| Formula | Case | Method | Remark | Reaction threshold energy from thermochemistry at 0 K [eV] |
|---|---|---|---|---|
| gas-phase ion-pair formation e⁻ + InCl3(NCMe) → InCl2(NCMe)⁺ + Cl⁻ + e⁻ | NCMe: acetonitrile | B2GP-PLYP-D3(BJ)//ωB97X-D3(BJ) | not checked against measurements | 7.09 |
| the gas-phase dissociative electron attachment e⁻ + IrOCl4 → IrOCl3⁻ + Cl | - | ωB97M-V//ωB97X-D3(BJ) | not checked against measurements; a ground state's spin is unsure | -2.57 |
| electron-impact dissociative attachment of HfH₃(SH) gas forming HfH₂(SH) and H⁻ | - | PBE0-D3(BJ)//ωB97X-D3(BJ) | not checked against measurements | 2.63 |
| gas-phase dissociative electron attachment e⁻ + nBu → C2H5⁻ + C2H4 | parent molecule: butyl radical | B2GP-PLYP-D3(BJ)//ωB97X-D3(BJ) | not checked against measurements | 1.25 |
| gas-phase dissociative ionization e⁻ + BMe(NEt2) → BMe⁺ + NEt2 + 2 e⁻ | - | r2SCAN-D4//ωB97X-D3(BJ) | not checked against measurements | 12.63 |
| gas-phase ion-pair formation e⁻ + ZnMeBr → ZnBr⁻ + CH3⁺ + e⁻ | - | ωB97M-V//ωB97X-D3(BJ) | not checked against measurements | 10.67 |
| gas-phase ion-pair formation e⁻ + Cu(acac)2 → Cu(acac)⁺ + acac⁻ + e⁻ | acac: acetylacetonato | r2SCAN-D4//ωB97X-D3(BJ) | not checked against measurements | 8.01 |
| FeO + F⁺ + 2e⁻ channel in the electron ionization of gas-phase FeOF | - | CCSD(T)//ωB97X-D3(BJ) | not checked against measurements; some of this molecule's thresholds have a large triples correction; a ground state's spin is unsure | 22.58 |